{"formula": "Ag3AuSe3", "sg": "P-1", "case": "Mössbauer hyperfine parameters of 197Au", "xc": "r²SCAN", "quadrupole splitting (Au) [mm/s]": -3.73, "field gradient Vzz (Au) [×10²¹ V/m²]": -34.0, "field gradient's asymmetry (Au)": 0.45}
{"formula": "Ca2BiZnO5", "sg": "Cmc21", "xc": "r²SCAN", "rms displacement along one axis at 298 K (Ca) [Å]": 0.089, "rms displacement along one axis at 298 K (Bi) [Å]": 0.075, "rms displacement along one axis at 298 K (Zn) [Å]": 0.081, "rms displacement along one axis at 298 K (O) [Å]": 0.093}
{"formula": "rhombohedral Sb2Te3", "xc": "HSE06 with spin–orbit coupling", "undoped Seebeck coefficient (a, 600 K) [μV/K]": -4, "undoped Seebeck coefficient (a, 900 K) [μV/K]": 1}
{"formula": "(As0.6335Sb0.3665)2Te3", "sg": "R-3m", "case": "random substitutional alloy", "xc": "HSE", "gaps to the conduction edge at other points (near k = (0.13, 0.13, 0)) [eV]": 0.70, "gaps to the conduction edge at other points (zone-boundary point k = (0.5, 0, 0.5)) [eV]": 0.76, "gaps to the conduction edge at other points (near k = (0.07, 0.07, 0)) [eV]": 0.82, "gaps to the conduction edge at other points (zone-boundary point k = (0, 0.5, 1)) [eV]": 0.86}
{"formula": "YAu2Al3", "sg": "P6/mmm", "case": "197Au Mössbauer spectrum", "xc": "r²SCAN", "quadrupole splitting (Au) [mm/s]": -1.87, "field gradient Vzz (Au) [×10²¹ V/m²]": -17.7, "field gradient's asymmetry (Au)": 0.00}
{"formula": "TeSe4", "sg": "Cc", "xc": "r²SCAN+rVV10 and r²SCAN", "electron polaron mass [m_e]": 1.7}
{"formula": "NiAuZn4", "sg": "C2/m", "case": "Mössbauer hyperfine parameters of 197Au", "xc": "r²SCAN", "quadrupole splitting (Au) [mm/s]": 1.46, "field gradient Vzz (Au) [×10²¹ V/m²]": 12.0, "field gradient's asymmetry (Au)": 0.95}
{"formula": "Y2Ir2Si2C", "sg": "C2/m", "xc": "r²SCAN", "field gradient Vzz (Ir) [×10²¹ V/m²]": -9.39, "field gradient's asymmetry (Ir)": 0.76, "quadrupole coupling size (Ir) [MHz]": 185, "highest NQR line (Ir) [MHz]": 101}
{"formula": "SrY2AgAu2In3", "sg": "Amm2", "xc": "r²SCAN", "field gradient Vzz (Au) [×10²¹ V/m²]": 26.1, "field gradient's asymmetry (Au)": 0.07, "quadrupole coupling size (Au) [MHz]": 345, "highest NQR line (Au) [MHz]": 173}
{"formula": "MnPt12Sn3", "sg": "P4/mmm", "xc": "r²SCAN with spin–orbit coupling", "orbital moments (spins along c, Mn) [μB]": 0.026, "orbital moments (spins along [110], Mn) [μB]": 0.027}
{"formula": "SrIr2Al3", "sg": "Cmcm", "xc": "r²SCAN", "quadrupole coupling size (Ir) [MHz]": 619, "highest NQR line (Ir) [MHz]": 310}
{"formula": "P4mm BaTiO3(100) on P-43m Cu3VSe4(100)", "xc": "r²SCAN+rVV10 with HSE06 band edges", "valence offset (film less substrate) [eV]": -1.62, "conduction offset (film less substrate) [eV]": -0.03}
{"formula": "V6Cr5Ir", "sg": "Immm", "case": "Mössbauer hyperfine parameters of 193Ir", "xc": "r²SCAN", "quadrupole splitting (Ir) [mm/s]": 0.41, "field gradient Vzz (Ir) [×10²¹ V/m²]": 2.61, "field gradient's asymmetry (Ir)": 0.21}
{"formula": "Rb2CrCl4F2", "sg": "Fmmm", "xc": "r²SCAN with spin–orbit coupling", "magnetic anisotropy constant [MJ/m³]": 0.035, "magnetic anisotropy energy [meV per magnetic atom]": 0.047}
{"formula": "CaRhIrGe2", "sg": "I-4m2", "xc": "r²SCAN", "field gradient Vzz (Rh) [×10²¹ V/m²]": -0.29}
{"formula": "tetragonal LaFeAsO", "case": "(1 1 3) surface, half a plane of Fe2As2 termination above La, 2 O, La, Fe2As2 and La, from the bulk band edges", "xc": "HSE", "surface ionization energy [eV]": 4.0}
{"formula": "La4Au", "sg": "I4/mmm", "case": "Mössbauer hyperfine parameters of 197Au", "xc": "r²SCAN", "quadrupole splitting (Au) [mm/s]": -1.40, "field gradient Vzz (Au) [×10²¹ V/m²]": -13.2, "field gradient's asymmetry (Au)": 0.00}
{"formula": "Bi5Ir2O12", "sg": "C2/m", "xc": "r²SCAN", "sizes of spin moments (with spin-orbit coupling, Ir) [μB]": 0.13}
{"formula": "Sc3Mn7B2", "sg": "R-3m", "xc": "r²SCAN with spin–orbit coupling", "magnetic anisotropy constant [MJ/m³]": 0.020, "magnetic anisotropy energy [meV per magnetic atom]": 0.0030}
{"formula": "CaCu5-type LaCo5", "xc": "r²SCAN", "states at the Fermi level per eV per atom of its element (La 5d)": 0.44, "states at the Fermi level per eV per atom of its element (La 4f)": 0.077, "states at the Fermi level per eV per atom of its element (Co 3d)": 0.71}
{"formula": "Ag3VSe3S", "sg": "R3m", "case": "electrons", "xc": "HSE06 with spin–orbit coupling", "remark": "The electrons are so heavy that they may hop rather than move in bands, which the calculation assumes", "highest power factor over relaxation time (300 K) [×10¹⁰ W/(m K² s)]": 18, "highest power factor over relaxation time (600 K) [×10¹⁰ W/(m K² s)]": 24, "highest power factor over relaxation time (900 K) [×10¹⁰ W/(m K² s)]": 25}
{"formula": "Sc2ZrCo2", "sg": "C2/c", "xc": "r²SCAN", "Curie Weiss temperature [K]": 8.2}
{"formula": "MnInAlSe4", "sg": "I-4", "xc": "r²SCAN+rVV10", "rms displacement at 298 K (Se, c) [Å]": 0.117, "rms displacement at 298 K (Se, perpendicular to c) [Å]": 0.116}
{"formula": "WFe3Ir4", "sg": "C2/m", "xc": "r²SCAN with spin–orbit coupling", "magnetic anisotropy constant [MJ/m³]": 1.68, "magnetic anisotropy energy [meV per magnetic atom]": 0.38, "magnetic anisotropy field [T]": 13, "magnetic hardness parameter": 4.39, "bound on the energy product [kJ/m³]": 22}